{"formula": "O-deficient, K-doped monoclinic HfO2 (P21/c), 6.25% of cation sites holding K and 4.69% of O sites empty for charge neutrality", "case": "stress-free, one quasi-random Hf30K2O61 cell", "xc": "r²SCAN+rVV10", "effective coordination number around K": 5.1, "mean K bond length [angstrom]": 2.536, "effective coordination number around Hf": 6.4, "mean Hf bond length [angstrom]": 2.116, "effective coordination number around O": 3.3, "mean O bond length [angstrom]": 2.119}